Computed values

La2Lu5Ru2Rh2 (No. 139) was studied in DFT (r2SCAN), where its ρ_calc equals 10.40 g cm⁻³, its cohesion energy equals 5.38 eV atom⁻¹ and its total DOS at the Fermi energy equals 0.656 per eV per atom.